r²SCAN run on V2Ti3Si4 [P21/c] finished: average distance from the V site to its 7 nearest neighbors = 2.686 Å